First-principles data

Calculations on the recoil ejection of SiCl2 from the surface of HCl-modified (6.9 nm⁻²) reconstructed a-Si3N4 surface with NH2 and NH (kick along the outward normal to the group SiCl2 as a whole, which has 2 Si-N bonds to the surface and whose Si lies 4.09 Å below the highest atom, 1.16 nm² cell at 0 K, one trajectory after a recoil of 28.07 eV, the departing fragment being the kicked atoms with any ligands that hung on them, less any that have broken away) with r²SCAN molecular dynamics (remark: a learned potential made the glass) yield a restoring (binding) force on the ejecting fragment at 61.04 fs of 2.74 eV/Å, a restoring (binding) force on the ejecting fragment at 71.54 fs of 2.59 eV/Å, a restoring (binding) force on the ejecting fragment at 83.54 fs of 1.76 eV/Å, a restoring (binding) force on the ejecting fragment at 104.54 fs of -0.69 eV/Å and a restoring (binding) force on the ejecting fragment at 118.04 fs of -0.34 eV/Å.